Computed values

With r2SCAN molecular dynamics, we obtain for the recoil ejection of Cl from the surface of chlorine-terminated germanium (100) in the 2×1 reconstruction (one Cl at each end of every dimer) (4.043 eV Cl recoil perpendicular to and away from the surface, outermost site, 1 Cl–Ge surface bond, cell area 1.28 nm², 0 K, one run) a gain in potential energy (at 13.19 fs) of 1.03 eV, a gain in potential energy (at 25.24 fs) of 1.93 eV, a gain in potential energy (at 43.66 fs) of 2.72 eV, a gain in potential energy (at 68.14 fs) of 3.19 eV and a gain in potential energy (at 99.4 fs) of 3.44 eV.

Calculations on one impact of a neutral 25 eV Ar atom on single layer of MoS₂ (θi = 0° from the normal, aim point 0.1 Å off the center of the widest top-layer gap, impact parameter b = 1.73 Å (top S) and 1.87 Å (top S), T_slab = 0 K, depth = 0 at the topmost host atom, positive downward) with r2SCAN molecular dynamics (remark: one trajectory, not a mean) yield a gain in potential energy (at 80.6 fs) of 20.23 eV, a gain in potential energy (at 164.8 fs) of 19.98 eV, a gain in potential energy (at 261.8 fs) of 16.54 eV, a gain in potential energy (at 307.9 fs) of 9.61 eV, a gain in potential energy (at 334.2 fs) of 8.92 eV and a gain in potential energy (at 374.7 fs) of 7.75 eV.

Calculations on one impact of a neutral 50 eV Ar atom on pristine monoclinic HfO₂(-111) (incident along the normal, aimed at a point 0.1 Å from the highest atom, which is O, on a line that passes 0.10 Å from O at the top and 1.82 Å from Hf 0.9 Å below the top, slab at 0 K, depths below the host's highest atom, negative above it) with r2SCAN molecular dynamics (remark: one trajectory, not a mean) yield a gain in potential energy (at 30.8 fs) of 23.67 eV, a gain in potential energy (at 61.9 fs) of 22.15 eV, a gain in potential energy (at 90.6 fs) of 29.19 eV, a gain in potential energy (at 115.9 fs) of 27.19 eV, a gain in potential energy (at 163.7 fs) of 25.66 eV and a gain in potential energy (at 189.3 fs) of 21.88 eV.

With r2SCAN molecular dynamics, we obtain for one impact of a neutral 6.8 eV Xe atom on clean Pt(111) surface (incidence angle 30° from the surface normal, impact parameters 0.92 and 1.86 Å to two top-layer Pt atoms, slab at 0 K, depth measured from the topmost host atom, positive inward) (remark: one trajectory, not a mean) a gain in potential energy (at 119.8 fs) of 3.69 eV, a gain in potential energy (at 161.8 fs) of 2.74 eV, a gain in potential energy (at 197.8 fs) of 2.41 eV, a gain in potential energy (at 233.8 fs) of 2.79 eV, a gain in potential energy (at 269.8 fs) of 2.64 eV and a gain in potential energy (at 305.8 fs) of 2.17 eV.

Calculations on one impact of a neutral 15 eV Ar atom on rearranged form of amorphous SiO2 with F (incidence: normal, impact parameters: 0.56 Å (F, 1.4 Å deep) and 0.92 Å (Si, 2.3 Å deep), slab temperature: 0 K, depth origin: topmost host atom, positive downward) with r2SCAN molecular dynamics (remark: the total energy wasn't well conserved; one trajectory, not a mean; a learned potential made the glass) yield a gain in potential energy (at 1.3 fs) of -0.02 eV, a gain in potential energy (at 8.9 fs) of 0.12 eV, a gain in potential energy (at 16.7 fs) of 1.75 eV, a gain in potential energy (at 23.8 fs) of 5.43 eV, a gain in potential energy (at 27.8 fs) of 4.85 eV and a gain in potential energy (at 47.5 fs) of 7.75 eV.

Calculations on one impact of a neutral 5 eV F atom on clean Mo(110) surface (incidence: normal, aim offset: 0.1 Å from the highest Mo, impact parameters: 0.10 Å (Mo, top) and 1.47 Å (Mo, 2.1 Å below top), slab: 0 K, depth origin: highest host atom (negative = above)) with r2SCAN molecular dynamics (remark: the total energy wasn't well conserved; one trajectory, not a mean) yield a gain in potential energy (at 75.1 fs) of 2.01 eV.

Calculations on one impact of a neutral 25 eV He atom on clean W(100) surface (0° off-normal, 0 K slab, initial line of flight 0.53 Å from W in the top layer and 1.73 Å from W at z = 1.5 Å, depth z positive into the slab from the outermost host atom) with r2SCAN molecular dynamics (remark: one trajectory, not a mean) yield a gain in potential energy (at 0.4 fs) of 0.02 eV, a gain in potential energy (at 2.2 fs) of 0.09 eV, a gain in potential energy (at 4.1 fs) of 0.24 eV, a gain in potential energy (at 6 fs) of 1.35 eV, a gain in potential energy (at 8.5 fs) of 19.11 eV and a gain in potential energy (at 11.1 fs) of 2.95 eV.

With r2SCAN molecular dynamics, we obtain for one impact of a neutral 42 eV Ar atom on graphite(0001) surface (normally incident, aimed 0.08 Å from one top-layer C atom and 1.36 Å from another, substrate temperature 0 K, depths relative to the highest substrate atom, negative above it) (remark: one trajectory, not a mean) a gain in potential energy (at 172.7 fs) of 12.04 eV and a gain in potential energy (at 257.1 fs) of 14.92 eV.

With r2SCAN molecular dynamics, we obtain for the recoil ejection of SiHF from the surface of Si(100)-(2×1), with one H on each dimer atom, then modified (added HF: 0.8 per nm²) (kick along the outward normal to the group SiHF as a whole, which has 2 Si-Si bonds to the surface and whose Si lies 1.34 Å below the highest atom, 1.18 nm² cell at 0 K, one trajectory after a recoil of 6.135 eV) a gain in potential energy (at 11.8 fs) of 0.96 eV, a gain in potential energy (at 22.3 fs) of 2.22 eV, a gain in potential energy (at 37.3 fs) of 3.63 eV, a gain in potential energy (at 61.3 fs) of 4.93 eV, a gain in potential energy (at 106.3 fs) of 5.44 eV and a gain in potential energy (at 157.3 fs) of 4.48 eV.

Calculations on the recoil ejection of AlF from the surface of fluorinated α-Al2O3(1-102), with 8.2 terminal F and 8.2 bridging F per nm² (kick along the outward normal to the group AlF as a whole with ligands that it shared with its neighbours, which has 5 Al-O and 2 F-Al bonds to the surface and whose Al lies 3.19 Å below the highest atom, 1.22 nm² cell at 0 K, one trajectory after a recoil of 21.16 eV) with r2SCAN molecular dynamics yield a gain in potential energy (at 5.82 fs) of 2.86 eV, a gain in potential energy (at 12.35 fs) of 7.31 eV, a gain in potential energy (at 20 fs) of 9.48 eV, a gain in potential energy (at 28.07 fs) of 10.13 eV, a gain in potential energy (at 37.5 fs) of 10.29 eV and a gain in potential energy (at 47.71 fs) of 9.74 eV.

Calculations on the recoil ejection of CuBr from the surface of (111)-oriented copper with 1.5 × 10¹⁴ bromine atoms/cm² added to its bare surface (kick along the outward normal to the group CuBr as a whole with ligands that it shared with its neighbours, which has 9 Cu-Cu and 2 Br-Cu bonds to the surface and whose Cu lies 2.02 Å below the highest atom, 0.66 nm² cell at 0 K, one trajectory after a recoil of 5.29 eV) with r2SCAN molecular dynamics yield a gain in potential energy (at 217.18 fs) of 4.17 eV and a gain in potential energy (at 282.95 fs) of 4.47 eV.

Calculations on one impact of a neutral 25 eV Ar atom on Si0.5Ge0.5(100)-(2×1), with one Cl on each dimer atom (incident along the normal, aimed at a point 0.1 Å from the highest atom, which is Cl, on a line that passes 0.10 Å from Cl 2.0 Å above the top and 0.75 Å from Ge at the top, slab at 0 K, depths below the host's highest atom, negative above it) with r2SCAN molecular dynamics (remark: one trajectory, not a mean) yield a gain in potential energy (at 63.9 fs) of 5.66 eV, a gain in potential energy (at 87.5 fs) of 11.86 eV, a gain in potential energy (at 129.2 fs) of 14.91 eV and a gain in potential energy (at 465.2 fs) of 12.66 eV.

With r2SCAN molecular dynamics, we obtain for the recoil ejection of Al from the surface of clean Al(110) surface (outermost aluminum atom, bonded to 7 Al neighbors in the surface, launched outward along the normal with 4.102 eV, 0.90 nm² surface cell at 0 K, one trajectory) a gain in potential energy (at 9.73 fs) of 0.36 eV, a gain in potential energy (at 20.57 fs) of 0.98 eV, a gain in potential energy (at 30.44 fs) of 1.43 eV, a gain in potential energy (at 43.45 fs) of 1.94 eV, a gain in potential energy (at 58.16 fs) of 2.46 eV and a gain in potential energy (at 72.36 fs) of 2.88 eV.